Simulation summary

- orthorhombic Cu-Pt-Au compound Cu4Pt4Au (space group Imm2, No. 44): EAM (force field) G_Hill 49.70 GPa, Young's modulus (Voigt–Reuss–Hill average) 137.1 GPa, highest Γ-point phonon frequency of the simulation cell 211.5 cm^-1, mixing enthalpy with respect to Immm Pt8Au and Immm Cu8Au -152.4 meV per atom, VRH Poisson's ratio 0.380, isotropic aggregate V_P 3.889 km/s
- LuYO4 (space group Cm): hybrid DFT (HSE06) calculated electronic band gap 5.83 eV